Calculated properties

[r²SCAN ΔSCF on r²SCAN+rVV10 geometries] pristine CoSi₂(111) terminated by a complete Si–Co–Si triple layer, N atom (bonded to H, and to 3 Si of the surface) of intact adsorbed NH, adsorption density 0.91 nm⁻² (remark: not checked against measurements; a bond of the surface opens): ΔEB(N 1s) relative to N bound to 3 H in NH₃(g), with the adsorbate-free work function φ added to the Fermi-referenced EB = -2.05 eV, initial-state component of the N 1s XPS chemical shift with respect to N coordinated by 3 H in gaseous NH₃, after addition of the adsorbate-free substrate's work function = 2.89 eV, core-hole relaxation component of the nitrogen 1s binding energy shift relative to N bonded to 3 H in an isolated NH₃ molecule, vacuum-aligned by adding the work function of the adsorbate-free slab = -4.94 eV
[binary-encounter-Bethe (BEB) theory on Hartree-Fock orbitals with an ωB97M-V threshold] gaseous GeH(OMe)3, name: trimethoxygermane (remark: not checked against measurements): total ionization cross section at an incident electron energy of 12 eV = 0.161 Å², total ionization cross section at an incident electron energy of 15 eV = 1.15 Å², total ionization cross section at an incident electron energy of 20 eV = 3.99 Å², total ionization cross section at an incident electron energy of 30 eV = 9.12 Å², total ionization cross section at an incident electron energy of 50 eV = 13.9 Å², total ionization cross section at an incident electron energy of 70 eV = 15.3 Å²
[HSE06 on r²SCAN geometries] InGaZnO₄ (amorphous), In atom (bonded to 6 O; 3.90 Å from the defect) at an O vacancy holding two H (charge 0; as two H on metals; the missing O was bonded to 1 Ga and 3 Zn; nearest metals Zn at 1.7 Å, Zn at 1.9 Å, Zn at 2.5 Å, Ga at 3.1 Å and In at 3.4 Å) (remark: such values missed their lab check, which had only other elements; a learned potential made the glass): nuclear quadrupole interaction constant C_Q(¹¹⁵In) = 151 MHz
[r2SCAN] In-Ga-Zn oxide (amorphous, 10:1:1 metal atomic ratio), metal with the most spin at an O vacancy (charge +1) (remark: not checked against measurements; a learned potential made the glass; this method's Ga and In couplings were 30 to 70% too small in two measured radicals; the isotropic part lacks core polarization; such forms are almost never the stable ones; some sites may ionize in a larger cell; some sites ionize in HSE06): isotropic ¹¹⁵In hyperfine coupling (mean over 6 sites where that is In) = 2771 MHz, lowest ¹¹⁵In Fermi contact hyperfine coupling over 6 sites where the metal in question is In = 1465 MHz, Fermi-contact term of the ¹¹⁵In hyperfine interaction (highest value among 6 sites where that atom is In) = 4510 MHz, scatter (1σ) of the isotropic ¹¹⁵In hyperfine coupling (over 6 sites where that is In) = 1094 MHz, isotropic ¹¹⁵In hyperfine coupling (mean over the 3 sites where it's bonded to 3 O) = 3605 MHz, isotropic ¹¹⁵In hyperfine coupling (mean over the 3 sites where it's bonded to 4 O) = 1938 MHz
[r²SCAN+rVV10] HfO₂ in the polar orthorhombic Pca2_1 phase, (111) film, ε_biax = -3%, homogeneous ferroelectric switching with a tetragonal intermediate structure (remark: the tetragonal structure is distorted): volume per cation at the transition state = 32.91 Å3, calculated energy gap (at the transition state) = 5.2 eV
[PBEsol ΔSCF on r²SCAN+rVV10 geometries] non-crystalline Al₂O₃ carrying 7.2 OH per nm² of surface, surface Al atom (bonded to 5 O; 1.9 Å below the adsorbate-free surface's top heavy atom) beside intact adsorbed AlMe2(OiPr), adsorption density 0.90 nm⁻² (remark: its lab check passed, but had no case like this; one small patch, and a learned potential made the glass; the surface is metastable, as it has a lower form; a bond of the surface opens): EB(Al 2p3/2) − EB(substrate Al 2p3/2) = 0.64 eV
[harmonic transition-state theory on RPBE//rev-vdW-DF2] elementary step *ZnF + *H → *Zn + *HF over Ru(0001) (remark: the saddle is only one stage's, and another may be higher; DFT didn't follow the whole path): base-10 logarithm of the per-site forward rate constant in s⁻¹ at 200 °C and unit coverages = 0.7, base-10 logarithm of the per-site forward rate constant in s⁻¹ at 300 °C and unit coverages = 2.8, base-10 logarithm of the per-site forward rate constant in s⁻¹ at 400 °C and unit coverages = 4.4, log10 kb (s⁻¹ per site, unit coverages) at 300 °C = 11.8
[r²SCAN + Boltzmann transport with electron-phonon scattering] B2 YCd (space group Pm3̄m, #221) (remark: this method missed its lab check on Hall coefficients for a constant mean free path): weak-field ordinary Hall coefficient at 295 K = 0.541 ×10⁻¹⁰ m³/C, lattice-scattering-limited Hall mobility at 295 K = 1.9 cm²/(V s)
[r²SCAN-D4/SMD//B3LYP-D4] splitting of the Si–F bond in Si(SiH₃)₃–F (a cluster mimicking Si after halogen-based etching) by molecular water under aqueous conditions, extra explicit H2O: 3, medium: pure water, mechanism: associative (remark: this method missed its lab check; the change with temperature is unreliable): log10 k (Eyring, per bond, k in s⁻¹, 80 °C, pure water) = 1.5, log10 k (Eyring, per bond, k in s⁻¹, 160 °C, pure water) = 1.9
[r²SCAN+rVV10] single Li adatom on a free-standing pristine GaSe monolayer, at the saddle point for penetration through the sheet: atom-to-midplane distance of the sheet = 1.39 angstrom, QTAIM charge of Li = 0.85 e, Hirshfeld moment on Li = 0.03 μB, total magnetic moment = 1 μB, shortest lithium–gallium distance = 2.37 angstrom, shortest lithium–selenium distance = 2.43 angstrom
[r2SCAN] AlN (wurtzite), Zn content 8.33% and Ti content 8.33% of cation sites, (0001) film, εxx = εyy = 0%, single SQS cell (Al₄₀Zn₄Ti₄N₄₈), single ferroelectric domain (remark: not checked against measurements): piezoelectric modulus e33 = 1.67 C/m², piezoelectric modulus e31 = -0.56 C/m², piezoelectric modulus e15 = -0.25 C/m², e31,f piezoelectric coefficient of a substrate-clamped film = -1.14 C/m²
[RPBE ΔSCF on r²SCAN+rVV10 geometries] bare Co(0001), C atom (in C10H8Co; bonded to 2 C and Co, and to 2 Co of the surface; one of 2 alike) of reacted CoCp2 (split into C10H8Co (on Co) and 2 × H (on Co)), coverage 1.19 per nm² (remark: its lab check passed, but had no case like this; other products may be lower): Fermi-referenced C 1s XPS binding energy calibrated to a single measured peak = 284.21 eV
[r²SCAN ΔSCF on r²SCAN+rVV10 geometries] OH-terminated anatase TiO₂(001) (4.7 terminal OH nm⁻²), Cl atom (in Cl2Ti; bonded to Ti; accepting an H bond from O; one of 2 alike) of the adsorbed product of the step O-H* + O-TiCl3* → (O)2TiCl2* + HCl (earlier: TiCl4 binds at O-H and loses Cl as HCl), adsorption density 0.78 nm⁻² (remark: not checked against measurements; the real surface's full reconstruction is left out; the product may have lower forms): Cl 2p3/2 BE shift (reference: Cl attached to Ti in TiCl₄ vapor) = -1.60 eV, ΔBE_initial(Cl 2p3/2) vs. Cl bonded to Ti in TiCl₄(g) = -0.56 eV, screening term in ΔEB(Cl 2p3/2) relative to Ti-bound Cl in TiCl₄(g) = -1.04 eV
[HSE06-D3(BJ)//r²SCAN+rVV10 with a ωB97M-V cluster correction] Si(111), with one H on each top Si atom, etch step (*Si)GeCl3 + H(g) → *Si• + GeHCl3(g) (H• breaking the last Ge-Si back bond, from the Ge side), 1.15 nm² cell (remark: r2SCAN+rVV10 missed its lab check on barriers; its electronic state is in doubt; semilocal DFT tends to lower or remove radicals' barriers; the saddle covers only a later part of the step): highest overall barrier between any state and a later state, with the desorption step counted = 0.43 eV
[CCSD(T)//ωB97X-D3(BJ)] gas-phase dissociation As(tBu)Cl2 → AsCl2 + tBu (remark: not checked against measurements): bond cleavage energy at 0 K = 2.56 eV
[r²SCAN+rVV10] a free-standing (011) film of 8 cation layers cut from polar orthorhombic (Pca21) Hf0.5Zr0.5O2, polar axis c, Hf and Zr in alternate planes, with 2 H2O taken up on each face and 1 × (H⁺ taken off on the positive face and H⁺ added on the negative face) per 37 Å² cell (remark: not checked against measurements): average Bader charge on the cations of cation plane 7, counting from the surface with positive polarization charge = 2.67 e, average Bader charge on the cations of cation plane 8, counting from the surface with positive polarization charge = 2.66 e